Computed values

compound & system & theory & smallest C-Ru-H angle [degrees] & largest C-Ru-H angle [degrees] & H-Ru-H angle [degrees] \\
\hline
gaseous RuH2(CO)4⁻ & doublet, anion of: tetracarbonyldihydridoruthenium & ωB97X-D3(BJ) & 82 & 169 & 80 \\